Calculated properties

At the PBEsol on HSE06 geometries level, the Al_Y–Hᵢ complex in cubic O₃Y₂ (charge 0, spin 1/2, on the Y site with 6 O at a mean 2.28 Å, about C1 symmetry, nucleus: Y with 6 O at 2.20 to 2.46 Å, 3.97 Å from the atom with the most spin) (remark: this charge is never the stable one; the isotropic part lacks core polarization) shows a ⁸⁹Y isotropic hyperfine coupling constant of -18.3 MHz and an anisotropic ⁸⁹Y hyperfine parameter b (A∥ = a + 2b) of -2.49 MHz.
According to PBEsol on HSE06 geometries, the Y_La–v_O complex in hexagonal La₂O₃ (charge +1, spin 1/2, on the O site with 6 La at a mean 2.73 Å, about Cs symmetry, nucleus: Y with 6 O at 2.19 to 2.61 Å, part of the defect, 3.97 Å from the atom with the most spin) (remark: the isotropic part lacks core polarization) has a ⁸⁹Y isotropic hyperfine coupling constant of -21.1 MHz and an anisotropic ⁸⁹Y hyperfine parameter b (A∥ = a + 2b) of -2.61 MHz.
According to r²SCAN on HSE06 geometries, the Y_Hf–Zr_Hf complex in baddeleyite-type HfO₂ (charge +1, spin 1, about C1 symmetry, nucleus: Y with 7 O at 2.16 to 2.37 Å, part of the defect, 2.37 Å from the atom with the most spin) (remark: the isotropic part lacks core polarization) has a ⁸⁹Y isotropic hyperfine coupling constant of 2.43 MHz and an anisotropic ⁸⁹Y hyperfine parameter b (A∥ = a + 2b) of 0.19 MHz.
At the r²SCAN on HSE06 geometries level, Ga on Hf's site next to Y on Hf's site in HfZrO4 (Pc) (polar orthorhombic phase, Hf and Zr in alternate (001) planes, charge -1, spin 1/2, about C1 symmetry, nucleus: Y with 7 O at 2.15 to 2.52 Å, part of the defect, 2.52 Å from the atom with the most spin) (remark: a lower, rearranged state exists; the isotropic part lacks core polarization) shows a ⁸⁹Y isotropic hyperfine coupling constant of -0.01 MHz and an anisotropic ⁸⁹Y hyperfine parameter b (A∥ = a + 2b) of -1.22 MHz.